First-principles data

Compound, Space group, Case, Method, Result
tetragonal As1 B2 Ca2 Ir5, P4/mbm, -, "a learned potential, on slabs that it relaxed and DFT didn't", "mean surface energy of the equilibrium shape, from slabs that a learned potential relaxed and DFT didn't 1.76 J/m²; share of the equilibrium shape on its main form of face, from slabs that a learned potential relaxed and DFT didn't 35 %; flatness of the equilibrium shape, from slabs that a learned potential relaxed and DFT didn't 1.13; elongation of the equilibrium shape, from slabs that a learned potential relaxed and DFT didn't 1; sphericity of the equilibrium shape, from slabs that a learned potential relaxed and DFT didn't 0.95"
NdNiSb, P4/nmm, face: (0 0 1), "a learned potential, on slabs that it relaxed and DFT didn't", "mean surface energy of the equilibrium shape, from slabs that a learned potential relaxed and DFT didn't 1.07 J/m²; share of the equilibrium shape on its main form of face, from slabs that a learned potential relaxed and DFT didn't 36 %; flatness of the equilibrium shape, from slabs that a learned potential relaxed and DFT didn't 1.42; elongation of the equilibrium shape, from slabs that a learned potential relaxed and DFT didn't 1; sphericity of the equilibrium shape, from slabs that a learned potential relaxed and DFT didn't 0.89; share of the equilibrium shape on {001}, from slabs that a learned potential relaxed and DFT didn't 36 %"
orthorhombic F2 Mg1, Pnma, -, "a learned potential, on slabs that it relaxed and DFT didn't", "mean surface energy of the equilibrium shape, from slabs that a learned potential relaxed and DFT didn't 0.70 J/m²; share of the equilibrium shape on its main form of face, from slabs that a learned potential relaxed and DFT didn't 26 %; flatness of the equilibrium shape, from slabs that a learned potential relaxed and DFT didn't 1.12; elongation of the equilibrium shape, from slabs that a learned potential relaxed and DFT didn't 1.15; sphericity of the equilibrium shape, from slabs that a learned potential relaxed and DFT didn't 0.94"
trigonal Ba1 Ga1 H1 Si1, P3m1, face: (0 0 1), "a learned potential, on slabs that it relaxed and DFT didn't", "mean surface energy of the equilibrium shape, from slabs that a learned potential relaxed and DFT didn't 0.89 J/m²; share of the equilibrium shape on its main form of face, from slabs that a learned potential relaxed and DFT didn't 52 %; flatness of the equilibrium shape, from slabs that a learned potential relaxed and DFT didn't 1.05; elongation of the equilibrium shape, from slabs that a learned potential relaxed and DFT didn't 1; sphericity of the equilibrium shape, from slabs that a learned potential relaxed and DFT didn't 0.95; share of the equilibrium shape on {001}, from slabs that a learned potential relaxed and DFT didn't 12 %"